{"compound": "Ba2CeCo2O6", "space_group": "C2/m", "method": "r2SCAN+U", "electrons per atom (filled shells, Co 3d)": 7.2, "band centre from the valence band top (filled shells, Co 3d) [eV]": -3.24, "electrons per atom (filled shells, O 2p)": 5.1, "band centre from the valence band top (filled shells, O 2p) [eV]": -2.62}
{"compound": "Ca4Ge6Pt7", "space_group": "Im-3m", "method": "r2SCAN", "electrons per atom (filled shells, Pt 5d)": 9.0, "band centre from the Fermi level (filled shells, Pt 5d) [eV]": -3.83, "electrons per atom (filled shells, Ge 4s)": 1.6, "band centre from the Fermi level (filled shells, Ge 4s) [eV]": -9.02, "electrons per atom (filled shells, Ge 4p)": 3.1, "band centre from the Fermi level (filled shells, Ge 4p) [eV]": -3.70}